Q: What does derived from HSE06, and from the study of self-trapping (r2SCAN+rVV10, with the carrier's self-interaction removed) give for monoclinic cadmium oxalate [P21/c]?
A: The calculated band gap Eg less the depth of the STH state is 2.72 eV.

Q: What does derived from HSE06, and from the study of self-trapping (r2SCAN, with the carrier's self-interaction removed) give for monoclinic disodium cyanamide [C2/m]?
A: The calculated band gap Eg less the depth of the STH state is 3.17 eV.

Task: estimate the derived from HSE06, and from the study of self-trapping (r2SCAN+rVV10, with the carrier's self-interaction removed) result for orthorhombic Al8 Cl8 O7 [Cmm2].
Answer: calculated band gap Eg less the depth of the STH state 1.96 eV

Q: What does derived from HSE06, and from the study of self-trapping (r2SCAN, with the carrier's self-interaction removed) give for triclinic Br1 Cl1 F4 Rb2 Te1 [P-1]?
A: The calculated band gap Eg less the depth of the STH state is 2.32 eV.

Q: What does derived from HSE06, and from the study of self-trapping (r2SCAN, with the carrier's self-interaction removed) give for Cs2TeBrClF4 [P-1]?
A: The calculated band gap Eg less the depth of the STH state is 2.08 eV.

Task: estimate the derived from HSE06, and from the study of self-trapping (r2SCAN, with the carrier's self-interaction removed) result for triclinic Cl2 Cs1 F4 Rb1 Te1 [P-1].
Answer: calculated band gap Eg less the depth of the STH state 2.04 eV